We ran r²SCAN on F-site Si in rhombohedral YOF (remark: this charge state isn't settled) and found that its Bader charge of the Si atom (defect charge +5) is 3.25 e, its Bader charge of the Si atom (defect charge +3) is 1.81 e, its Bader charge of the Si atom (defect charge 0) is -0.15 e, its Bader charge of the Si atom (defect charge -1) is -0.77 e, its Bader charge of the Si atom (defect charge -2) is -1.43 e and its Bader charge of the Si atom (defect charge -3) is -1.97 e.
When a neutral Si atom on Ga's site in H-covered GaN(0001)-2×2 with N adatoms (1.05 nm² cell) is calculated with r2SCAN+rVV10 (remark: the polar slab has an unscreened field), the Bader charge of the Si atom (in the top atomic layer (a covered site)) is 3.09 e, the Bader charge of the Si atom (in the top atomic layer (a site that bears an adatom)) is 3.04 e, the Bader charge of the Si atom (in the third atomic layer) is 3.15 e and the Bader charge of the Si atom (in the fifth atomic layer) is 3.14 e.